Calculated properties

crystal	symmetry	system	functional	mean atomic volume [Å3/atom]
tetragonal PtCuO<sub>4</sub> (platinum copper oxide)	I4<sub>1</sub>md, tetragonal	-	PBEsol	10.2
In3Al3As4P2	Cm	at 2 GPa	PBEsol	23.8
cubic GeP<sub>2</sub> (germanium diphosphide)	Pa-3, cubic	-	TM	17.0
tetragonal Ti-Pd compound Ti<sub>3</sub>Pd<sub>5</sub>	P4/mmm, tetragonal	at p = 10 GPa	PBEsol	14.3